DFT results

trigonal B4NP2As [P3m1, No. 156], pressure: 2.5 GPa / DFT (r2SCAN) / change in volume: -1.361 %
tetragonal tin(II) selenide [I4/m, No. 87], pressure: 3 GPa / hybrid DFT (HSE06) / change in volume: -14.35 %
Bi2Te3 [R-3m], at 3 GPa / DFT (r2SCAN) / change in volume: -5.591 %
hexagonal tungsten(IV) selenide [P-6m2, No. 187], pressure: 2 GPa / HSE06+D3 / change in volume: -4.578 %
tetragonal ZrSiS4 [I41/amd, No. 141], pressure: 4 GPa / hybrid DFT (HSE06) / change in volume: -4.144 %
trigonal Sb3Ga3N5As [P3m1, No. 156], pressure: 3 GPa / r2SCAN+D3(BJ) / change in volume: -6.359 %
HfZrTi2Pd4Cu4Ga4 [I-42m], at 5 GPa / DFT (r2SCAN) / change in volume: -2.911 %
tetragonal LuScCu2O2Se2 [P4mm, No. 99], pressure: 10 GPa / hybrid DFT (HSE06) / change in volume: -8.589 %
monoclinic C5H7N3O3 [P21/c, No. 14], pressure: 6 GPa / r2SCAN+D3(BJ) / change in volume: -18.76 %
tetragonal In2Cu2BiSb [P-4m2, No. 115], pressure: 4 GPa / DFT (r2SCAN) / change in volume: -5.029 %
rhombohedral GeSn6C [R3m, No. 160], pressure: 2 GPa / DFT (r2SCAN) / change in volume: -3.931 %
tetragonal Rh2Co3 [I4/mmm, No. 139], pressure: 2 GPa / DFT (PBEsol) / change in volume: -0.804 %